Calculated properties

ordered Cd0.875Hg0.125Se (space group Cm, No. 8) | SevenNet-0 (machine-learned potential) (remark: without LO-TO splitting) | highest-frequency Γ mode without LO–TO splitting: 174 cm-1